r²SCAN+rVV10 run on Ca4BiSbS (I4mm) finished: enthalpy of formation = -1.44 eV/atom
r²SCAN+rVV10 shifted to the HSE06 gap run on tetragonal Ag2GaSbSe4 (I-4) finished: index of refraction at 589 nm for light polarized perpendicular to the c-axis = 3.05, n_c(589 nm) = 3.31